compound & case & method & remark & result \\
\hline
2-atom niobium cluster supported on β-Si3N4(10-10) bearing 4.5 NH2 and 4.5 NH per square nanometre & most stable structure located, not reacted with the substrate & r2SCAN+rVV10 & this method missed its lab check; may include a change of the surface itself; rests on an intact structure that is metastable against reacting with the surface & binding energy per atom against isolated adatoms (positive if bound) 1.24 eV; energy to detach one atom as an isolated adatom 2.49 eV; energy per atom relative to the bulk metal 3.78 eV; binding energy per atom against free atoms (positive if bound) 2.98 eV \\
an α-In2Se3-type monolayer of AlGaSe2Te (Se-Al-Te-Ga-Se from the bottom) & relaxed from a polar start, fourfold metal below and sixfold above & r2SCAN+rVV10 & not checked against measurements; rough, as the gap is nearly or fully closed; the polar form is unstable; another form is lower than the polar one & valence band maximum relative to the vacuum above (at Γ) -5.323 eV; conduction band minimum relative to the vacuum above (at M) -5.187 eV \\